Computed values

[BLYP] (111)-oriented vacancy-ordered double perovskite Rb₂PdI₆ surface, film 19.1 angstroms in thickness: surface energy = 0.02 J/m2
[AM05] ordered Cd₀.₆Zn₀.₄S₀.₈Te₀.₂ (space group No. 44), neutral cadmium vacancy (V(Cd)) (site 3 of 3), 30 atoms per supercell, pure elements as reference (remark: doubtful: it includes the strain energy of another functional's geometry): defect formation energy = 3.58 eV
[HSE06] MnAu₂Al (space group No. 194), neutral gold vacancy (V(Au)), 32 atoms per supercell: density of states within about 0.4 eV of the Fermi level = 0.267 states/eV per atom, spin polarisation near the Fermi level = -11.31 %, net spin moment of the cell = 35.72 μB, largest spin moment on one atom = 4.605 μB
[PBEsol] MoRuGe₄ (space group No. 11): density of states within about 0.4 eV of the Fermi level = 0.434 states/eV per atom
[HSE06+D3] H₃CdSI₃ (space group No. 1), free-standing 2D crystal, layer count 2: theoretical smallest direct gap = 3.083 eV
[r2SCAN] (112̄0)-oriented ordered Hf₀.₅Ti₀.₅NiSi surface (space group No. 160), film 9.9 angstroms in thickness: mean distance to the nearest neighbour = 2.359 Å, distance between the film's outermost nuclei = 8.152 Å, shortest distance between two atoms = 2.284 Å
[r²SCAN+SOC] NbS (space group No. 164), lead on the niobium site (Pb(Nb)), site fraction 1/18 (remark: doubtful: it includes the strain energy of another functional's geometry): substitution energy = 3.41 eV
[r²SCAN+D3(BJ)] Sb2STe2 (space group Pm): theoretical band gap = 0.38 eV
[PET-OMAD-S (machine-learned potential)] Mg₅Sc₃ (space group No. 65), neutral scandium vacancy (V(Sc)) (8-fold site), 32-atom host supercell, Mg-rich regime: defect formation energy = 0.88 eV
[r²SCAN+D3(BJ)] NbWSSe₃ (space group No. 31), free-standing 2D crystal, layer count 4 (remark: doubtful): work function = 5.67 eV
[r2SCAN] CsRbHgF₆ (space group No. 156), neutral oxygen at an interstitial site (Oᵢ), 27 atoms per supercell, pure elements as reference: defect formation energy = 1.56 eV
[PBEsol] Ba2AuP, (110) film, about 8 Å thick (on the ordered crystal's own axes), with Bi for the outermost P (remark: doubtful): mean distance to the nearest neighbour = 3.326 Å
[r2SCAN] Ru₉Ir₇ (space group No. 156), gold on the ruthenium site (Au(Ru)) (site 8 of 9), 3.7% Au doping: lattice constant a = 2.718 Å, lattice constant c = 34.74 Å, mean distance from the doped site to its 12 nearest neighbours = 2.741 Å, change in volume per atom = 0.551 %
[EV93] Ta₂NbCoWMo₄ (space group No. 8): net moment = 0.19 μB/atom
[r²SCAN+D3(BJ)] BiSbSe₂Te (space group No. 160), titanium on the antimony site (Ti(Sb)), 14.3% Ti doping: net spin moment of the cell = 1 μB, largest spin moment on one atom = 0.828 μB
[r²SCAN+D4] GaAlSe₃ (space group No. 36), free-standing 2D crystal, layer count 2: electron affinity = 3.94 eV
[PBEsol] WMnPd14 (space group P4/mmm), neutral Pd vacancy (site 4 of 5), 32-atom cell, from the pure elements: defect formation energy = 1.59 eV
[HSE06] (112̄0)-oriented Pd₂NiGe₄ surface (space group No. 166), film 7.7 angstroms in thickness: theoretical band gap = 0.00 eV
[r2SCAN] (110)-oriented WCo₅Al₄ surface (space group No. 123), film 5.9 angstroms in thickness: work function = 4.83 eV
[r2SCAN] ZnGaAlS4 (space group I-4), Tl substituting for Zn, 1 in 5: net spin moment of the cell = 1 μB, largest spin moment on one atom = 0.218 μB
[PBEsol] SrAu2AgZn2 (space group P-3m1), (11-20) surface, 6.7 Å film: surface energy = 0.94 J/m2
[LDA] TaV₂Si₆ (space group No. 21) (remark: doubtful: it includes the strain energy of another functional's geometry): energy of formation = -0.54 eV/atom
[r2SCAN] BaPd5Ga2 (space group Immm), (100) surface, 9.9 Å film: mean distance to the nearest neighbour = 2.572 Å, distance between the film's outermost nuclei = 8.609 Å, shortest distance between two atoms = 2.376 Å
[HSEsol] CdGeP₂ chalcopyrite: theoretical band gap = 1.61 eV; vs measured: band gap = 1.8 eV
[PBEsol] FePt₂Ni₈, thin (100)-oriented layer, ~12 Å thick, indexed on the ordered crystal's axes, outermost Pt replaced by Co: mean distance to the nearest neighbour = 2.392 Å, height between the outermost atoms = 11.07 Å, distance from a replaced site to the nearest atom of the rest of the film = 2.288 Å
[PBEsol] Hf3Sc3Rh4In6 (space group Amm2) (remark: doubtful): energy of mixing from Hf3Rh2In3 and Sc3Rh2In3 in the P-62m structure = -2.888 meV/atom
[LDA] Cd₃STe₂ (space group No. 156), neutral sulfur vacancy (V(S)) (site 1 of 2), 48 atoms per supercell, pure elements as reference: defect formation energy = 2.60 eV
[HSEsol] CoPt₂Ni (space group No. 25): theoretical band gap = 0.00 eV
[PET-OMat-S (machine-learned potential)] (101)-oriented CoGe₂ surface (space group No. 140), film 9.4 angstroms in thickness: surface energy = 0.94 J/m2
[r2SCAN] La2Rh5B4 (space group Fmmm), Co substituting for Rh (site 1 of 3), 1 in 15: lattice constant a = 5.518 Å, lattice constant b = 9.944 Å, lattice constant c = 11.30 Å, mean distance from the doped site to its 4 nearest neighbours = 2.101 Å, change in volume per atom = -1.149 %
[PBEsol] HfNbTi₃C₅ (space group No. 107), yttrium on the hafnium site (Y(Hf)), site fraction 1/5: substitution energy = 2.49 eV
[HISS] Ag₂Al₆AsP₃Te₄ (space group No. 42) (remark: doubtful: it includes the strain energy of another functional's geometry): energy of mixing from AgAl3As2Te2 and AgAl3P2Te2 in the P-4m2 structure = 0.963 meV/atom